1. Y2NiIr [Amm2]: r²SCAN mean Bader charge (Y) 1.61 e, mean Bader charge (Ni) -1.19 e, mean Bader charge (Ir) -2.04 e
2. CaYRhGe2 [C2/m]: r²SCAN mean Bader charge (Ca) 1.36 e, mean Bader charge (Y) 1.66 e, mean Bader charge (Rh) -1.16 e, mean Bader charge (Ge) -0.93 e
3. Rb2Y2ZrSe6 [C2/m]: r2SCAN+rVV10 mean Bader charge (Rb) 0.81 e, mean Bader charge (Y) 1.96 e, mean Bader charge (Zr) 2.10 e, mean Bader charge (Se) -1.27 e
4. La2IrSi3 [P6/mmm]: r²SCAN mean Bader charge (La) 1.55 e, mean Bader charge (Ir) -1.78 e, mean Bader charge (Si) -0.44 e
5. Rb3MgCl5 [I4/mcm]: r2SCAN+rVV10 mean Bader charge (Rb) 0.87 e, mean Bader charge (Mg) 1.71 e, mean Bader charge (Cl) -0.86 e
6. YScCu2Ga2 [P-3m1]: r²SCAN mean Bader charge (Y) 1.72 e, mean Bader charge (Sc) 1.54 e, mean Bader charge (Cu) -0.85 e, mean Bader charge (Ga) -0.78 e
7. Hf3Ru [Immm]: r²SCAN mean Bader charge (Hf) 0.72 e, mean Bader charge (Ru) -2.15 e
8. CsPbPuCl6 [C2]: r2SCAN+U mean Bader charge (Cs) 0.91 e, mean Bader charge (Pb) 1.35 e, mean Bader charge (Pu) 2.07 e, mean Bader charge (Cl) -0.72 e
9. SrCa2Pd7B2 [R-3m]: r²SCAN mean Bader charge (Sr) 1.36 e, mean Bader charge (Ca) 1.37 e, mean Bader charge (Pd) -0.61 e, mean Bader charge (B) 0.09 e
10. Sr2ZnGa [Fm-3m]: r²SCAN mean Bader charge (Sr) 1.26 e, mean Bader charge (Zn) -1.01 e, mean Bader charge (Ga) -1.51 e
11. Au4In3Sn [I4/mmm]: r²SCAN mean Bader charge (Au) -0.78 e, mean Bader charge (In) 0.78 e, mean Bader charge (Sn) 0.77 e
12. ZrTaZn4 [F-43m]: r²SCAN mean Bader charge (Zr) 1.31 e, mean Bader charge (Ta) 0.38 e, mean Bader charge (Zn) -0.42 e
13. Sr4SbAsI2 [P2/m]: r2SCAN+rVV10 mean Bader charge (Sr) 1.44 e, mean Bader charge (Sb) -1.99 e, mean Bader charge (As) -2.04 e, mean Bader charge (I) -0.87 e
14. K3MoO4F [Pnma]: r²SCAN mean Bader charge (K) 0.88 e, mean Bader charge (Mo) 2.67 e, mean Bader charge (O) -1.11 e, mean Bader charge (F) -0.86 e
15. Rb2CeCu3Te5 [C2/m]: r2SCAN+rVV10 mean Bader charge (Rb) 0.78 e, mean Bader charge (Ce) 1.61 e, mean Bader charge (Cu) 0.17 e, mean Bader charge (Te) -0.73 e
16. CsCuNpTe3 [Cmcm]: r2SCAN+rVV10 mean Bader charge (Cs) 0.77 e, mean Bader charge (Cu) 0.18 e, mean Bader charge (Np) 1.69 e, mean Bader charge (Te) -0.88 e
17. NiCu4Au [C2/m]: r²SCAN mean Bader charge (Ni) 0.02 e, mean Bader charge (Cu) 0.14 e, mean Bader charge (Au) -0.57 e
18. Sn4(C2O4)(PO4)2 [P21/c]: r²SCAN mean Bader charge (Sn) 1.50 e, mean Bader charge (C) 1.75 e, mean Bader charge (P) 3.87 e, mean Bader charge (O) -1.44 e
19. LaZn2Ge2 [I4/mmm]: r²SCAN mean Bader charge (La) 1.55 e, mean Bader charge (Zn) -0.11 e, mean Bader charge (Ge) -0.66 e
20. LaNi4Zn [P-6m2]: r²SCAN mean Bader charge (La) 1.45 e, mean Bader charge (Ni) -0.36 e, mean Bader charge (Zn) -0.01 e
21. Ag5Au3 [I-4m2]: r²SCAN mean Bader charge (Ag) 0.16 e, mean Bader charge (Au) -0.27 e
22. TiSnTe3 [Pnma]: r2SCAN+rVV10 mean Bader charge (Ti) 1.52 e, mean Bader charge (Sn) 0.68 e, mean Bader charge (Te) -0.73 e
23. Zr2Ta3Ru [P63/mmc]: r²SCAN mean Bader charge (Zr) 1.32 e, mean Bader charge (Ta) -0.22 e, mean Bader charge (Ru) -1.98 e
24. La2Ni4CuP3 [P-4m2]: r²SCAN mean Bader charge (La) 1.55 e, mean Bader charge (Ni) -0.10 e, mean Bader charge (Cu) -0.09 e, mean Bader charge (P) -0.87 e